Computed values

With PBEsol ΔSCF on r2SCAN+rVV10 geometries, we obtain for a Ga atom (bonded to 3 C, and to O of the surface) of intact adsorbed GaEt3 on bare monoclinic ZrO2(-111) (coverage 0.75 per nm²) (remark: its lab check passed, but had no case like this; its calibration, in a metal, may not carry over) a Ga 2p3/2 binding energy (referenced to the vacuum level of the adsorbate-free surface, calibrated to one measured line) of 1120.83 eV.

Calculations on a surface Ga atom (bonded to 5 O; 1.7 Å below the adsorbate-free surface's top heavy atom) beside reacted AlMe2Cl (split into CH3AlCl (on Ga and O) and CH3 (on Ga)) on clean β-Ga₂O₃(010) slab (coverage 0.73 per nm²) with r2SCAN ΔSCF on r2SCAN+rVV10 geometries (remark: its lab check passed, but had no case like this; the surface is metastable, as it has a lower form; its calibration, in a metal, may not carry over; other products may be lower) yield a Ga 2p3/2 binding energy (referenced to the vacuum level of the adsorbate-free surface, calibrated to one measured line) of 1123.59 eV.

With r2SCAN ΔSCF on r2SCAN+rVV10 geometries, we obtain for a surface Ga atom (bonded to 3 O, and to N of the adsorbate; 1.1 Å below the adsorbate-free surface's top heavy atom) beside intact adsorbed SiH2(NEt2)2 on non-crystalline InGaZnO₄ carrying 6.9 OH per nm² of surface (coverage 0.43 per nm²) (remark: its lab check passed, but had no case like this; one small patch, and a learned potential made the glass; the surface is metastable, as it has a lower form; its calibration, in a metal, may not carry over; at best metastable, as a reacted form is lower; a bond of the surface opens) a Ga 2p3/2 binding energy (referenced to the vacuum level of the adsorbate-free surface, calibrated to one measured line) of 1122.22 eV.

With PBEsol ΔSCF on r2SCAN+rVV10 geometries, we obtain for a Ga atom (in C2H5Ga; bonded to C, and to 3 O of the surface) of the adsorbed product of the step O-H* + O-GaEt2* → (O)2GaEt* + C2H6 (earlier: GaEt3 binds at O-H and loses Et as C2H6) on hydroxylated α-Al2O3(0001), with 15.3 bridging OH per nm² (coverage 0.73 per nm²) (remark: its lab check passed, but had no case like this; its calibration, in a metal, may not carry over; the product may have lower forms) a Ga 2p3/2 binding energy (referenced to the vacuum level of the adsorbate-free surface, calibrated to one measured line) of 1120.86 eV.